Calculated properties

Q: What does PBEsol give for Mg4VN4 (#215)?
A: The elastic constant C44 is 73.57 GPa, the largest spin moment on one atom is 0.972 μB and the Poisson's ratio (Hill average) is 0.254.

Q: What does PBEsol give for Cd substituting for Ti in rhombohedral BaTiO3 (R3m) (1 in 7)?
A: The substitution energy is 9.6 eV.